First-principles data

With r2SCAN meta-GGA, we obtain for the (101) facet of MnCo2Ga4 [No. 123] a work function of 4.28 eV.
Calculations on the (191) facet of Pd5Cu2In2 [No. 63] with r2SCAN meta-GGA yield a work function of 4.66 eV.
With r2SCAN meta-GGA, we obtain for the (22-5) facet of Ni3Rh8 [No. 12] a work function of 4.48 eV.
With r2SCAN meta-GGA, we obtain for the (10-10) facet of ThAu2Sn [No. 194] a work function of 4.38 eV.
Calculations on the (01-12) facet of alpha-IrSn4 with r2SCAN meta-GGA yield a work function of 4.33 eV.
Calculations on the (001) facet of KTiAs [No. 129] with r2SCAN+rVV10 yield a work function of 2.01 eV.
Calculations on the (102) facet of alpha-pentatantalum trisilicide [No. 140] with r2SCAN meta-GGA yield a work function of 4.29 eV.
Calculations on the (132) facet of ScTc2SiC [No. 63] with r2SCAN meta-GGA yield a work function of 3.91 eV.